Within rev-vdW-DF2, InAl₃S₄ (P6₃mc) is found to have an E_form of -0.9 eV/atom.